Q: What does r²SCAN+U give for brownmillerite Sr2MnGaO5?
A: The bulk modulus B is 126 GPa.

Q: What does r2SCAN meta-GGA give for V5W4Rh in P4/mmm?
A: The interband imaginary permittivity ε″ at 0.5 eV is 132, the interband imaginary permittivity ε″ at 0.75 eV is 81, the interband imaginary permittivity ε″ at 1 eV is 61, the interband imaginary permittivity ε″ at 1.25 eV is 46, the interband imaginary permittivity ε″ at 1.5 eV is 36 and the interband imaginary permittivity ε″ at 2 eV is 23.

Q: What does r²SCAN+rVV10 give for La3AlVSe7 in P63?
A: The shear modulus of elasticity is 25.4 GPa, the E-modulus is 65.8 GPa, the Poisson coefficient is 0.29, the density is 5.69 g/cm^3, the bulk modulus of elasticity is 53.2 GPa and the A^U is 1.4.

Q: What does r2SCAN meta-GGA give for SrAg6Au6 in Immm?
A: The volume is 19.4 Å^3/atom.

Q: What does r2SCAN meta-GGA give for Ca3Ag4Al2 in C2/m?
A: The interband imaginary permittivity ε″ at 0.5 eV is 80, the interband imaginary permittivity ε″ at 0.75 eV is 60, the interband imaginary permittivity ε″ at 1 eV is 41, the interband imaginary permittivity ε″ at 1.25 eV is 24, the interband imaginary permittivity ε″ at 1.5 eV is 19 and the interband imaginary permittivity ε″ at 2 eV is 16.

Task: estimate the r²SCAN+rVV10 result for Nb4Pd3Se12 in C2/m.
Answer: N_4d(EF) of Pd in states/(eV·Pd atom) 0.34, N_4d(EF) of Nb in states/(eV·Nb atom) 0.51 and N_4p(EF) of Se in states/(eV·Se atom) 0.24

Q: What does r2SCAN meta-GGA give for NaPdPu2S4 in Cmcm?
A: The ΔEf is -1.64 eV/atom.

Q: What does r²SCAN+U shifted to the HSE06 gap give for CdV2O4 in I41/a?
A: The n(0) is 2.12, the high-frequency dielectric constant is 4.48, the index of refraction at 589 nm is 2.20, the long-wavelength birefringence is 0.076, the optical birefringence at 589 nm is 0.110 and the Abbe number (νd) is 13.

Q: What does r²SCAN+U give for SrCu3Ti4O12 in Im-3?
A: The asymmetry parameter η of the Ti EFG tensor is 0.00, the size of the Ti NMR quadrupolar coupling CQ is 1.47 MHz, the max. NQR freq. (Ti) is 0.315 MHz, the main component Vzz of the EFG tensor at O is -3.70 ×10²¹ V/m², the asymmetry parameter η of the O EFG tensor is 0.62 and the size of the O NMR quadrupolar coupling CQ is 2.29 MHz.

Q: What does r2SCAN meta-GGA give for HfTiPd4Al2 in P-6m2?
A: The stiffness matrix element C11 is 250 GPa, the stiffness matrix element C12 is 129 GPa, the stiffness matrix element C13 is 113 GPa, the stiffness matrix element C33 is 265 GPa and the stiffness matrix element C44 is 32.6 GPa.

Task: estimate the r2SCAN meta-GGA result for Rb2UF8 in Imm2.
Answer: minimum U–F interatomic distance 2.09 angstrom and minimum Rb–F interatomic distance 2.73 angstrom

Task: estimate the r2SCAN meta-GGA result for FePt2Ag in R-3m.
Answer: main component Vzz of the EFG tensor at Fe -2.26 ×10²¹ V/m², asymmetry parameter η of the Fe EFG tensor 0.00, main component Vzz of the EFG tensor at Ag -2.90 ×10²¹ V/m² and asymmetry parameter η of the Ag EFG tensor 0.00

Q: What does r2SCAN meta-GGA give for Y5Au2Sn in I4/mcm?
A: The N_4d(EF) of Y in states/(eV·Y atom) is 1.15, the N_5d(EF) of Au in states/(eV·Au atom) is 0.087, the N_5s(EF) of Sn in states/(eV·Sn atom) is 0.036 and the N_5p(EF) of Sn in states/(eV·Sn atom) is 0.31.

Q: What does r2SCAN meta-GGA give for BaMg(SeO4)2 in R-3?
A: The hole effective mass in the ab plane is 4.1 m₀ and the c-axis hole mass mh,c is 22 m₀.

Task: estimate the r2SCAN meta-GGA result for TiTaMn4 in F-43m.
Answer: calculated energy gap 0.00 eV

Q: What does r2SCAN meta-GGA give for V6Cr5Mn in Immm?
A: The 3d orbital population per V atom (occupied states) is 3.9, the centroid of the occupied V 3d PDOS (EF = 0) is -1.60 eV, the 3d orbital population per Cr atom (occupied states) is 5.2, the centroid of the occupied Cr 3d PDOS (EF = 0) is -1.61 eV, the 3d orbital population per Mn atom (occupied states) is 5.9 and the centroid of the occupied Mn 3d PDOS (EF = 0) is -2.04 eV.

Task: estimate the r2SCAN meta-GGA result for SrAuF4 in I4/mcm.
Answer: minimum Au–F interatomic distance 2.11 angstrom and minimum Sr–F interatomic distance 2.50 angstrom

Q: What does HSE06 hybrid DFT give for Sr2IF3 in C2/m?
A: The calculated smallest valence-to-conduction band separation at the same k-point is 5.29 eV, the calculated Eg (with SOC) is 4.96 eV and the calculated minimum vertical band gap in the presence of SOC is 4.96 eV.

Task: estimate the r²SCAN shifted to the HSE06 gap result for Na2AgF4 in P21/c.
Answer: RI at 589 nm (vibration direction 25° from a) 1.47, refractive index for 589 nm light polarised parallel to the b-axis 1.58 and refractive index n for 589 nm light polarised at 50° to the c axis 1.62

Task: estimate the r2SCAN meta-GGA result for SrAu6Bi2 in Immm.
Answer: real dielectric function ε1(633 nm) -4.3 and imaginary dielectric function ε2(633 nm) 21

Q: What does r2SCAN meta-GGA give for Sr5Ag2 in C2/c?
A: The bulk modulus B is 18 GPa.

Q: What does r2SCAN meta-GGA give for Ti2CuSn in P4/mmm?
A: The total DOS at the Fermi energy calculated with SOC is 0.28 per eV per atom.

Task: estimate the r2SCAN meta-GGA result for SrY3 in P-6m2.
Answer: ρλ figure of merit along the worst transport axis 69.5 ×10⁻¹⁶ Ω m² and transport spin polarisation 21 %

Task: estimate the r2SCAN meta-GGA result for SrAg4Al4 in I4/m.
Answer: real dielectric function ε1(633 nm) -3.0 and imaginary dielectric function ε2(633 nm) 29

Q: What does r2SCAN meta-GGA give for Hf3RuAl3Ge2 in P-62m?
A: The real dielectric function ε1(633 nm) is 9.6 and the imaginary dielectric function ε2(633 nm) is 27.

Q: What does r2SCAN meta-GGA give for SrRh4P2 in P42/mnm?
A: The ΔEf is -0.80 eV/atom.

Q: What does r²SCAN shifted to the HSE06 gap give for Fr2Li2SiO4 in P-1?
A: The refractive index at 589 nm for light polarized at 50° to b is 1.74, the RI at 589 nm (vibration direction 20° from a) is 1.76 and the refractive index at 589 nm for light polarized at 41° to b is 1.77.

Q: What does r2SCAN meta-GGA give for YCoRh2Ga4 in R-3m?
A: The Drude plasma energy ħΩ_p is 3.21 eV, the root mean square (RMS) electron velocity on the Fermi surface is 3.93 ×10⁵ m/s, the interconnect figure of merit ρλ is 20.4 ×10⁻¹⁶ Ω m², the minimum unscreened plasma frequency is 1.62 eV, the highest plasma frequency ωp in any direction is 3.76 eV and the ρλ along the most favorable axis is 15.1 ×10⁻¹⁶ Ω m².

Task: estimate the r2SCAN meta-GGA result for YHg3 in P63/mmc.
Answer: interband imaginary permittivity ε″ at 3 eV 10 and interband imaginary permittivity ε″ at 5 eV 5.0

Task: estimate the r2SCAN meta-GGA result for Nb2PdGa in P4/mmm.
Answer: Fermi-level density of states 0.62 per eV per atom

Q: What does r²SCAN+rVV10 give for NaCdCl3 in R-3?
A: The 4d orbital population per Cd atom (occupied states) is 10, the occupied Cd 4d band center relative to the valence band maximum is -6.22 eV, the 3p orbital population per Cl atom (occupied states) is 5.7 and the occupied Cl 3p band center relative to the valence band maximum is -1.12 eV.

Task: estimate the r2SCAN meta-GGA result for Pd5AuP in P4/mmm.
Answer: stiffness matrix element C11 230 GPa, stiffness matrix element C12 169 GPa, stiffness matrix element C13 127 GPa, stiffness matrix element C33 254 GPa, stiffness matrix element C44 41.4 GPa and stiffness matrix element C66 90.9 GPa